First-principles data

compound  symmetry  case  method  remark  top zone-centre optical mode [1/cm]
AlAs$_{2}$Ga$_{2}$Sb  P3m1  uniaxial strain ∥ [11-20]: -3%  r2SCAN meta-GGA  without LO-TO splitting  374